Simulation summary

When LaMgNiIn3 (space group Pmma) is calculated with r²SCAN, the unscreened Drude plasma energy is 2.55 eV, the smallest eigenvalue of the unscreened plasma frequency tensor is 2.44 eV, the lowest plasmon frequency is 12.17 eV, the plasmonic figure of merit −ε′/ε″ at 633 nm is 0.28, the solar absorptivity of the opaque material is 39 % and the visible light transmittance of a 10 nm film is 19 %.
We ran r²SCAN on Zr5SbP2 (space group I4/mcm) (remark: metallic, and in good metals electrons carry most of the heat) and found that its Pugh's ductility index (B/G) is 1.60, its longitudinal wave velocity is 6.07 km s⁻¹, its v_t is 3.55 km s⁻¹, its v_m is 3.93 km s⁻¹, its θ_Debye is 435 K and its κ_min is 1.0 W/mK.
When GaTeSe2 (space group P1) is calculated with r2SCAN+rVV10 shifted to the HSE06 gap, the static refractive index n(0) is 2.95, the high-frequency dielectric constant is 8.68, the real refractive index (589 nm) is 3.38, the static electronic birefringence is 0.568, the birefringence at 589 nm is 0.889 and the direct absorption onset at α = 1 μm⁻¹ is 1.67 eV.
We ran r²SCAN on ScRhSb (space group F-43m) and found that its second-order elastic constant C11 is 195 GPa, its second-order elastic constant C12 is 86.5 GPa and its second-order elastic constant C44 is 44.8 GPa.